Calculated properties

DD-RSH-CAM with spin-orbit coupling gives Sr2BeAs2 (Pmmn, #59) a calculated energy by which the lowest direct gap exceeds the band gap with the DD-RSH-CAM functional of 0.38 eV.
r²SCAN gives LiCuAl (P3m1) an atomic volume of 13.0 Å3/atom.
r2SCAN+rVV10 predicts that a LuScSb2(100) slab (I41/amd, #141) has a surface energy σ of 0.75 J m-2.
r²SCAN gives the (001) surface of HgIn2SnS6 (I41/amd) an ionisation energy of 6.16 eV.